{"formula": "monoclinic La₄Y₅Sc₂", "sg": "C2/m", "xc": "r2SCAN", "shear modulus [GPa]": 14.6, "Young's modulus [GPa]": 38.4, "Poisson's ratio σ": 0.31, "density [g/cm³]": 4.90, "bulk modulus of elasticity [GPa]": 33.6, "universal elastic anisotropy index": 3.8}
{"formula": "LaGaTe2", "sg": "P21/m", "xc": "r2SCAN+rVV10", "shear modulus [GPa]": 32.9, "Young's modulus [GPa]": 81.2, "Poisson's ratio σ": 0.23, "density [g/cm³]": 6.56, "bulk modulus of elasticity [GPa]": 50.2, "universal elastic anisotropy index": 0.53}
{"formula": "hexagonal Sc₄InC₂S", "sg": "P6̄m2", "xc": "r2SCAN", "shear modulus [GPa]": 72.3, "Young's modulus [GPa]": 177, "Poisson's ratio σ": 0.22, "density [g/cm³]": 4.27, "bulk modulus of elasticity [GPa]": 105, "universal elastic anisotropy index": 0.20}
{"formula": "hexagonal Mg₃RhSn₃", "sg": "P6₃/mmc", "xc": "r2SCAN", "shear modulus [GPa]": 25.6, "Young's modulus [GPa]": 67.1, "Poisson's ratio σ": 0.31, "density [g/cm³]": 5.91, "bulk modulus of elasticity [GPa]": 59.6, "universal elastic anisotropy index": 0.16}
{"formula": "hexagonal Ca₂Au₃Ga₆", "sg": "P6̄2m", "xc": "r2SCAN", "shear modulus [GPa]": 28.8, "Young's modulus [GPa]": 76.6, "Poisson's ratio σ": 0.33, "density [g/cm³]": 8.17, "bulk modulus of elasticity [GPa]": 73.6, "universal elastic anisotropy index": 0.10}
{"formula": "NaV(SO4)2", "sg": "C2/m", "xc": "r2SCAN+U", "shear modulus [GPa]": 30.8, "Young's modulus [GPa]": 74.7, "Poisson's ratio σ": 0.21, "density [g/cm³]": 2.99, "bulk modulus of elasticity [GPa]": 33.0, "universal elastic anisotropy index": 1.8}
{"formula": "tetragonal Cu₂MnAlSe₄", "sg": "I4̄", "xc": "r2SCAN", "shear modulus [GPa]": 18.7, "Young's modulus [GPa]": 51.3, "Poisson's ratio σ": 0.37, "density [g/cm³]": 4.95, "bulk modulus of elasticity [GPa]": 65.5, "universal elastic anisotropy index": 1.2}
{"formula": "KMnF4", "sg": "P21/c", "xc": "r2SCAN+U", "shear modulus [GPa]": 16.8, "Young's modulus [GPa]": 44.6, "Poisson's ratio σ": 0.33, "density [g/cm³]": 3.31, "bulk modulus of elasticity [GPa]": 41.3, "universal elastic anisotropy index": 6.5}